crystal	space group	case	functional	remark	result
α-cristobalite SiO2(101) with 4.9 single silanols per nm²	-	surface O atom (bonded to Si, and to Hf of the adsorbate; 0.4 Å below the adsorbate-free surface's top heavy atom) beside the adsorbed product of the step O-Hf(NEtMe)3* + glycol → O-Hf(NEtMe)2(OCH2CH2OH)* + HNEtMe (earlier: Hf(NEtMe)4 binds at O-H and loses NEtMe as HNEtMe), coverage 0.61 per nm²	r²SCAN ΔSCF on r²SCAN+rVV10 geometries	its lab check passed, but had no case like this; the product may have lower forms	O 1s XPS binding energy referred to the vacuum level of the surface before adsorption and calibrated to a single measured peak 536.37 eV; O 1s binding energy shift relative to the substrate peak -1.60 eV; initial-state contribution to the O 1s core-level shift relative to the substrate peak -0.92 eV; final-state contribution to the O 1s core-level shift relative to the substrate peak -0.68 eV
polar orthorhombic (Pca21) Hf0.5Zr0.5O2 with Mg on 3.12% of the cation sites and compensating vacancies on 1.56% of the O sites	-	(111) film at 0% biaxial strain, one quasi-random Zr16Hf15MgO63 cell	r²SCAN+rVV10	not checked against measurements	mean static dielectric constant at fixed strain 22.9; low-frequency dielectric constant along the growth direction at constant strain 23.2; average high-frequency dielectric constant ε∞ 4.83; static dielectric tensor component ε11 at fixed strain, with 1 along the long axis a 19.8; static relative permittivity εr along the b axis at constant strain 24.4; κ along the polar axis c (static, fixed strain) 24.6
anatase TiO2	I41/amd	Cu on Ti's site, charge +2, spin 5/2, about Cs symmetry, nucleus: Ti with 6 O at 1.83 to 2.32 Å, 3.33 Å from the atom with the most spin	PBEsol on HSE06 geometries	a lower, rearranged state exists	N↑ − N↓ in the atom's Voronoi cell -0.034 electrons
AlAs(110) surface without adsorbates	-	reaction Mg(C5H5)2(g) → MgC5H5* + C5H5* (dissociative adsorption; MgC5H5 goes to the As atom and C5H5 to the Al atom) at two bonded surface atoms (bare Al and bare As), 1.36 nm² cell	r²SCAN+rVV10	this method missed its lab check on barriers; the saddle covers only part of the step	forward reaction barrier from the adsorbed state 0.12 eV; transition-state energy relative to the separated reactants -0.95 eV
3-atom Bi cluster on the bare (001) surface of tetragonal, β-Mo2N-type W2N	-	lowest form found, unreacted with the surface	RPBE	the same calculation in r2SCAN+rVV10 missed its lab check; the surface is metastable, as it has a lower form	Eb/n relative to isolated adatoms (positive = attractive) -0.54 eV; Eb = (E_slab + n E_atom − E_cluster/slab)/n 3.22 eV
one Al interstitial in carbon-doped oxide (SiCOH) with one in four bridges being CH2	-	mean over cells' lowest sites	HSE06 on r²SCAN geometries	not checked against measurements; the glass is a bond-switching model	ε(+3/+1) − Ev 0.85 eV; ε(+1/0) − Ev 4.53 eV
gas-phase reaction WF5(NMe2) → WF5 + NMe2	-	-	PBE0-D3(BJ)	not checked against measurements	bond dissociation energy at 298 K (as an enthalpy) 293.6 kJ mol⁻¹; ΔS(298 K, 1 bar) for the reaction 204 J/(mol K)
4H-SiC (P63mc) with Te on 2.08% of the C sites (1.0×10²¹ cm⁻³)	-	periodic array of neutral dopants, site beside 4 Si (hexagonal), at the undoped r2SCAN lattice, site symmetry m, no spin-orbit coupling	TASK on r²SCAN geometries	not checked against measurements; another form is close in energy, and other methods may prefer it	EV(doped) − EV(undoped) with the host cores aligned 0.115 eV; VBM spectral weight 80 %; Te contribution to the valence band maximum 11 %